Computed values

* CuRh2W in No. 139: LDA (VWN) electronic density of states near the Fermi level (within about 0.4 eV) 0.508 states/eV per atom
* MnCu in Pmma, 2 + 2 superlattice: DFT-r2SCAN electronic density of states near the Fermi level (within about 0.4 eV) 0.877 states/eV per atom
* AlGaPt2Rh in No. 65, m/n superlattice, m = 1, n = 1: DFT-PBEsol heat of formation -0.71 eV per atom
* BrIn in No. 225: DFT-PBEsol unit cell dimension a 6.489 Å, crystal density 4.733 g/cm3, average nearest-neighbor distance ⟨d_NN⟩ 3.245 Å, average distance from Br to its 6 nearest neighbors 3.245 Å; vs lab value: BrIn (orthorhombic, Cmcm): density 4.96 g/cm³
* Al2Te3 in No. 109: DFT-PBEsol heat of formation -0.36 eV per atom; vs lab value: Al2Te3 (phase not stated): formation enthalpy -78 kcal/mol (298 K, combustion microbomb calorimetry)
* Hf4CN2 in I-4m2: DFT-PBEsol heat of formation -1.42 eV per atom
* CSnV2 MAX phase: DFT-PBEsol mean atomic volume 13.2 Å3/atom
* GeIr2Sc in No. 139: BEEF-vdW (remark: doubtful: it includes the strain energy of another functional's geometry) heat of formation -0.66 eV per atom
* AsSSc2 in No. 166: PET-OMat-S (machine-learned potential) heat of formation -1.64 eV per atom
* AuHfSc2 in No. 123: rSCAN electronic density of states near the Fermi level (within about 0.4 eV) 1.058 states/eV per atom
* Sr2SiGeO6 in Pmma, 2 + 2 superlattice: DFT-r2SCAN mean atomic volume 10.4 Å3/atom
* AgAuIn4 in No. 164, m/n superlattice, m = 4, n = 4: PET-OMAD-S (machine-learned potential) mean atomic volume 22.2 Å3/atom
* B2CrV in No. 38, m/n superlattice, m = 1, n = 1: PET-OMat-S (machine-learned potential) heat of formation -0.70 eV per atom
* Co2Os3Ru3Sc4 in No. 166, m/n superlattice, m = 2, n = 2: DFT-r2SCAN net spin moment 0.17 μB/atom
* BCNi2 in No. 38, m/n superlattice, m = 1, n = 1: MS-B86bl calculated band gap 0.00 eV
* Co2FeNiZr8 in No. 90, m/n superlattice, m = 2, n = 2: DFT-PBEsol mean atomic volume 17.7 Å3/atom